Calculated properties

compound & system & method & remark & result \\
\hline
fluorinated monoclinic-HfO$_{2}$(001) slab with 7.6 bridging F atoms/nm² & recoil ejection of F from the surface, PKA: outermost F, 2 F-Hf bonds to the surface, recoil energy 13.85 eV at polar angle 50° from the outward normal, random unblocked azimuth, 1.06 nm² cell, 0 K, single MD trajectory & r2SCAN molecular dynamics & - & spin moment inside the atomic spheres of the fluorine at 6.95 fs 0.00 μ_B; spin moment inside the atomic spheres of the fluorine at 14.51 fs 0.00 μ_B; spin moment inside the atomic spheres of the fluorine at 22.83 fs 0.00 μ_B; spin moment inside the atomic spheres of the fluorine at 32.76 fs 0.00 μ_B; spin moment inside the atomic spheres of the fluorine at 43.23 fs 0.00 μ_B; spin moment inside the atomic spheres of the fluorine at 54.14 fs 0.28 μ_B \\
hexagonal GaN & magnesium–cadmium defect pair (MgGa–CdGa), ground-state configuration in each charge state & DD-r2SCAN & not checked against measurements & P$_{min}$ (q = 0), lowest principal value of the elastic dipole tensor P$_{ij}$ (P > 0 for expansion) 12.0 eV; middle principal value of the elastic dipole tensor P$_{ij}$ at q = 0 (positive = expands the crystal) 15.2 eV; largest principal value of the elastic dipole tensor in charge state 0 (positive for lattice expansion) 19.6 eV \\
Re segregated to the coincidence interface between Mo(110) and N-terminated wurtzite AlN(000$\bar{1}$) & Γ = 1/0.84 atoms/nm², 6:5 interface supercell, twisted by 19.5°, AlN lattice strained 1.4% and -0.6% & PBEsol & not checked against measurements; an idealized interface, with no sites tried inside the AlN & impurity segregation energy from substitutional solution in bulk molybdenum, energetically most favourable site (negative if bound) -0.07 eV \\
Mg/Hf co-doped rocksalt Al$_{0.75}$Sc$_{0.25}$N with 8.33% Mg and 8.33% Hf on the cation sites & σ = 0, single SQS configuration, Al$_{28}$Sc$_{12}$Hf$_{4}$Mg$_{4}$N$_{48}$ & r2SCAN+rVV10 & - & effective coordination number of Al 5.8; mean bond distance of Al to its bonded neighbours 2.072 Å; effective coordination number of Sc 5.9; mean bond distance of Sc to its bonded neighbours 2.171 Å; effective coordination number of Mg 5.9; mean bond distance of Mg to its bonded neighbours 2.181 Å \\
an Al dangling bond (backed by three N) with added F near the interface of Si3N4 on the polar faces of Al0.25Ga0.75N & 0.7 Å into the Al0.25Ga0.75N from interface 1, the metal face, (0001), of Al0.25Ga0.75N against Si3N4 & HSE06 & one site in one model; the site was built around H, so may be tight; a lower structure may be missing; not checked against measurements & fluorine binding energy relative to the interstitial 6.0 Å inside Al$_{0.25}$Ga$_{0.75}$N, with the Fermi level at the valence band maximum of Al$_{0.25}$Ga$_{0.75}$N (positive if bound) 4.27 eV; binding energy (positive if bound) relative to interstitial F 6.0 Å into the Al$_{0.25}$Ga$_{0.75}$N, Fermi level at mid-gap of Al$_{0.25}$Ga$_{0.75}$N 4.27 eV; binding energy (positive if bound) relative to interstitial F 6.0 Å into the Al$_{0.25}$Ga$_{0.75}$N, Fermi level at the CBM of Al$_{0.25}$Ga$_{0.75}$N 3.74 eV \\
bare (110)-oriented tungsten surface & N atom (bonded to 2 H and C, and to W of the surface) of intact adsorbed BuNH2, θ = 0.88 nm⁻² & r2SCAN ΔSCF on r2SCAN+rVV10 geometries & its lab check passed, but had no case like this & N 1s binding energy (referenced to the Fermi level, calibrated to one measured line) 400.00 eV \\
2H-AlN & calcium–calcium defect pair (CaAl–CaAl), charge +1, spin 3/2, about C1 symmetry, nucleus: Ca with 5 N at 2.16 to 2.73 Å, part of the defect, 2.28 Å from the atom with the most spin & PBEsol on HSE06 geometries & the ground state is unsure & C$_{Q}$(⁴³Ca) 3.28 MHz; ∫(ρ↑ − ρ↓) dV over the atom's Voronoi cell 0.065 electrons \\
SiMe3Cl adsorbed on bare rutile GeO2(110) & associative (non-dissociative) adsorption at 0.93 nm⁻² & r2SCAN+rVV10 & at best metastable, as a reacted form is lower in r2SCAN+rVV10 & adsorbate net charge from Bader analysis 0.13 e; vacuum level shift ΔE$_{vac}$ due to adsorption -1.31 eV \\